SiO2/4H-SiC(1-100), Si atom (bonded to 4 O at 1.59 to 1.77 Å; 3.9 Å from the defect's centre; 3.0 Å into the amorphous SiO2 from the interface) at an O vacancy (charge +2; 4.6 Å into the amorphous SiO2 from the interface) in a stack
functional: r2SCAN ΔSCF on HSE06 geometries
remark: atoms' shifts narrowly missed their lab check; one small model of the interface; atoms move off their sites; the frozen core made Si's shifts 12% too large in test molecules; not converged with the cell's size
change in the same atom's Si 2p binding energy on introducing the defect: 1.06 eV